Within PBEsol+SOC, neodymium cobalt silicide (NdCoSi<sub>3</sub>) [I4mm, #107] is found to have a net magnetic moment μ of 0.6 μB/atom.
Within SCAN+rVV10, Ti3In2 [R-3m] is found to have a computed E<sub>gap</sub> of 0.0 eV.
Within PBEsol, HgZn<sub>4</sub>S<sub>4</sub>Te [R3m, #160] is found to have an E<sub>form</sub> of -0.6 eV atom⁻¹.
Within TPSS, Hf3SnSe8 [P2] is found to have a N(E) within ~0.4 eV of E<sub>F</sub> of 0.188 states/eV per atom.
Within PBEsol, BiNbBaO6 [P312] is found to have a low-frequency dielectric constant of 20.
Within PBEsol, In<sub>2</sub>Al<sub>2</sub>P<sub>3</sub>As [Fmm2, #42] is found to have an atomic volume of 23 A^3/atom.
gold indium gallium telluride (Au<sub>2</sub>InGaTe<sub>4</sub>) [I-42m, #121] was studied in MACE-MPA-0 (machine-learned potential), where its K<sub>0</sub> equals 43 GPa.
GaAl<sub>2</sub>P<sub>2</sub>As [P3m1, #156] (under an applied pressure of 1 GPa) was studied in evGW@r²SCAN, where its computed E<sub>gap</sub> equals 2.2 eV.